Simulation summary

Crystal, Space group, lab value, Theory, Formation enthalpy [eV atom⁻¹]
Cu2SnS4, #82, -, r²SCAN, -0.27
NH3Br, #8, N2H5Br(HBr) (solid): formation enthalpy = -64.8 kcal/mol (298 K), r2SCAN+D4, -0.34
LaCu2Pd4O8, #139, -, r²SCAN, -1.13
Ti5B6H6, P-6m2, -, GGA-PBE, -0.64
ZrSnSe3, P3m1, -, r2SCAN+rVV10, -1.09
Ga2CrSe4, #82, -, GGA-PBE, -0.44
Rb2KFeF5, Pmm2, -, HSE, -2.75
Ba4MnO5, #59, -, GGA-PBE, -2.29